DFT results

r2SCAN+rVV10 gives the reaction Si-CH3 + H2S → Si-SH + CH4 of one molecule with one Si-CH3 bond in low-k organosilicate glass (SiCOH) with a 1:3 CH3:Si ratio (Si₃₀C₁₀O₅₅H₃₀ supercell) (before reaction, with the molecule sitting by one 1.84 Å bond taken as typical, where the attacked silicon bonds to 3 O and 1 C and the departing carbon to 3 H and 1 Si, making angles of 110°, 111° and 111° with the bond) (remark: the glass is a bond-switching model) an internuclear distance r between the attacked silicon and the leaving carbon of 1.84 Å, a distance between the attacked Si and the S of the molecule of 5.67 Å, a r(S_mol···H_transferred) of 1.34 Å and an internuclear distance r from the migrating H to the leaving-group C of 3.19 Å.

r2SCAN+rVV10 gives the reaction Si-C + H2S → Si-SH + H-C of one molecule with one Si-C bond in a-SiOCN containing 11 at.% H (Si₄₀O₄₀N₁₈C₁₀H₁₄ cell) (at one 1.88 Å bond picked as typical, with the attacked Si bonded to 2 O, 1 N and 1 C, and the leaving C to 4 Si at angles of 105°, 111° and 122° to the bond, in the product) (remark: the glass is a bond-switching model) an internuclear distance r between the attacked silicon and the leaving carbon of 2.85 Å, a distance between the attacked Si and the S of the molecule of 2.13 Å, a r(S_mol···H_transferred) of 2.78 Å and an internuclear distance r from the migrating H to the leaving-group C of 1.09 Å.

r2SCAN+rVV10 gives the reaction Si-CH3 + H2S → Si-SH + CH4 of one molecule with one Si-CH3 bond in amorphous organosilicate dielectric (SiCOH) containing one -CH3 group per silicon atom (simulated as Si₂₂C₂₂O₃₃H₆₆) (at one 1.85 Å bond picked for a low product, with the attacked Si bonded to 2 O and 2 C, and the leaving C to 3 H and 1 Si at angles of 111°, 111° and 112° to the bond, with the molecule beside it, before it reacts) (remark: the glass is a bond-switching model) an internuclear distance r between the attacked silicon and the leaving carbon of 1.85 Å, a distance between the attacked Si and the S of the molecule of 4.94 Å, a r(S_mol···H_transferred) of 1.34 Å and an internuclear distance r from the migrating H to the leaving-group C of 5.01 Å.

r2SCAN+rVV10 gives the reaction Si-C + HBr → Si-Br + H-C of one molecule with one Si-C bond in organosilicate glass (SiCOH) with 25% of its bridges as Si-CH₂-Si (Si₃₂C₁₆O₄₈H₃₂ model) (product of attack on Si bonded to 2 O and 2 C, at one 1.87 Å bond chosen for a low-energy TS, the leaving C linked to 2 H and 2 Si with angles of 109°, 110° and 111° to that bond) (remark: the glass is a bond-switching model) an internuclear distance r between the attacked silicon and the leaving carbon of 4.05 Å, a distance between the attacked Si and the Br of the molecule of 2.25 Å, a r(Br_mol···H_transferred) of 2.64 Å and an internuclear distance r from the migrating H to the leaving-group C of 1.09 Å.

r2SCAN+rVV10 predicts that the reaction Si-C + HBr → Si-Br + H-C of one molecule with one Si-C bond in hydrogenated a-SiC containing 42 atom % H (Si₄₀C₄₄H₆₀ supercell) (at one 1.88 Å bond picked as typical, with the attacked Si bonded to 3 C and 1 Si, and the leaving C to 2 H and 2 Si at angles of 101°, 113° and 116° to the bond, with the molecule beside it, before it reacts) (remark: the glass is a bond-switching model) has an internuclear distance r between the attacked silicon and the leaving carbon of 1.88 Å, a distance between the attacked Si and the Br of the molecule of 4.32 Å, a r(Br_mol···H_transferred) of 1.43 Å and an internuclear distance r from the migrating H to the leaving-group C of 2.65 Å.